1. SnW₂MoS₈ in P3m1, -1% strain applied along the [112̄0] axis: r²SCAN+D3(BJ) cell volume per atom 18.9 Å³/atom